Computed values

When Ba3As2P4N8O6 [P-1, no. 2] (+1.2% uniaxial strain parallel to [001]) is calculated with PBEsol (remark: without LO-TO splitting), the highest phonon wavenumber at q = 0 (without LO–TO splitting) is 1154 cm^-1.
When copper germanium sulphide (Cu2GeS3) [Imm2, no. 44] (+1.2% uniaxial strain parallel to [001]) is calculated with CHGNet 0.3.0 (machine-learned potential) (remark: without LO-TO splitting), the highest phonon wavenumber at q = 0 (without LO–TO splitting) is 290 cm^-1.
We ran r2SCAN on Rb2LaScS4 [P-3m1] and found that its formation energy is -2.06 eV/atom.
When NbSr2O4 [I4/mmm, no. 139] (+2% uniaxial strain parallel to [110]) is calculated with OFR2, the calculated VBM–CBM gap is 0.00 eV.